With r2SCAN, we obtain for ReMn in #221 a bulk modulus of 227 GPa.

With r2SCAN, we obtain for SrOsF8 in #111 a net spin moment of 0.0 μB/atom.

With r²SCAN+rVV10, we obtain for Na3Ni4Se8 in R-3m a heat of formation of -0.6 eV/atom.

Calculations on BaMnS2 in #62 with r2SCAN yield a heat of formation of -1.8 eV/atom.

Calculations on Sr(OH)F in #186 with r²SCAN+rVV10 yield a net spin moment of 0.0 μB/atom.

Calculations on Sr3TeS2 in P63/mmc with r2SCAN yield a calculated energy gap of 1.9 eV.

Calculations on Rb2Mn4O3F9 in #146 with r²SCAN+U yield a cell volume per atom of 15 Å³/atom.

Calculations on Heusler Co2TiSn (transition: Curie) with PBE force theorem, mean field yield a mean-field TC from force-theorem exchange parameters of 534 K.

Calculations on Ba2RuO3(BO3) in #186 with r2SCAN yield a maximum local magnetic moment of 1.28 Bohr magnetons, a magnetisation μ0M of 0.00 T and an E(lowest non-FM order) − E(FM) of -23 meV per magnetic atom.

With PBE+D3, we obtain for N2S6O4 in P1 a heat of formation of -0.2 eV/atom.

Calculations on Cs2TeS2 in Cmc21 with PBE yield a ρ of 3.96 g cm⁻³, an E_compound − E_competing phases of -12 meV atom⁻¹ and a cohesive energy Ec of 2.84 eV/atom.

With r2SCAN, we obtain for LaGdPd6 in Fm-3m a ρ of 10.81 g cm⁻³, an E_compound − E_competing phases of -1 meV atom⁻¹, a cohesive energy Ec of 4.91 eV/atom and a density of states at the Fermi level of 0.24 per eV per atom.

With PBE, we obtain for RbVI3 in #194 a net spin moment of 0.0 μB/atom.

Calculations on MnCuGe in #216 with r2SCAN yield a maximum local magnetic moment of 3.91 Bohr magnetons, a magnetisation μ0M of 0.95 T, a spin polarization ratio at the Fermi energy (absolute value) of 96 % and an E(lowest non-FM order) − E(FM) of 117.8 meV per magnetic atom.

Calculations on AlB2-type CrB2 in #191 with PBE yield a ρ of 5.30 g cm⁻³, an E_compound − E_competing phases of 68 meV atom⁻¹, a cohesive energy Ec of 5.89 eV/atom and a density of states at the Fermi level of 0.47 per eV per atom. Experimentally, CrB2 (P6/mmm) has a density of 5.16 g/cm³ (AlB2 type, X-ray).

Calculations on VO in Pbcm with r2SCAN yield a ρ of 5.74 g cm⁻³ and a cohesive energy Ec of 5.97 eV/atom. In experiments on VO (Fm-3m), the density is 5.76 g/cm³ (288 to 298 K). In experiments on VO (cubic, Fm-3m), the cohesive energy is 6.1555 eV per atom (0 K).

With PBE, we obtain for B2 LuRh a heat of formation of -0.9 eV/atom.

With r²SCAN+rVV10, we obtain for Sb2Se2S in R-3m a ρ of 5.50 g cm⁻³, an E_compound − E_competing phases of 24 meV atom⁻¹ and a cohesive energy Ec of 3.09 eV/atom.

With HSE06, we obtain for Cr3O4 in #2 a heat of formation of -2.2 eV/atom. Measurements on Cr3O4 (phase not stated) find a formation enthalpy of -2.0987 eV/atom (298 K).

Calculations on La2EuO2F4 in P-3m1 with r2SCAN (remark: the magnetic order is undecided) yield a maximum local magnetic moment of 6.77 Bohr magnetons, a magnetisation μ0M of 0.56 T and an E(lowest non-FM order) − E(FM) of 0.0 meV per magnetic atom.

Calculations on Rb6NaSbTe in #44 with r2SCAN yield a calculated minimum direct band gap of 0.72 eV.

Calculations on (C4H8O2)(Br2) in C2/m with r2SCAN yield a cell volume per atom of 12 Å³/atom.

With PBE, we obtain for SrGeTeO6 in #149 a net spin moment of 0.0 μB/atom.

With r²SCAN+D4, we obtain for NbNI in #129 a heat of formation of -0.8 eV/atom.

With r²SCAN+U, we obtain for Rb2NiMnCl6 in #123 a ρ of 3.37 g cm⁻³ and an E_compound − E_competing phases of 27 meV atom⁻¹.

Calculations on YSb3F12 in #160 with r²SCAN+D3 yield a heat of formation of -2.9 eV/atom.

With r2SCAN, we obtain for Gd3Pd2Au7 in #123 a maximum local magnetic moment of 7.05 Bohr magnetons, a magnetisation μ0M of 0.00 T, a spin polarization ratio at the Fermi energy (absolute value) of 0.0 % and an E(lowest non-FM order) − E(FM) of -5.9 meV per magnetic atom.

Calculations on CsNbBr3 in #187 with r²SCAN+rVV10 yield a cell volume per atom of 31 Å³/atom.

With r²SCAN+rVV10, we obtain for FrAt in #221 a heat of formation of -1.6 eV/atom.

With r2SCAN, we obtain for TlNiCoS2 in I-4m2 a maximum local magnetic moment of 1.97 Bohr magnetons, a magnetisation μ0M of 0.00 T, a spin polarization ratio at the Fermi energy (absolute value) of 0.0 % and an E(lowest non-FM order) − E(FM) of -5 meV per magnetic atom.

With r2SCAN, we obtain for Li2CrMoS4 in P2/c a maximum local magnetic moment of 2.69 Bohr magnetons and a magnetisation μ0M of 0.00 T.

With r²SCAN+rVV10, we obtain for MgSiSe3 in #4 a cell volume per atom of 26 Å³/atom.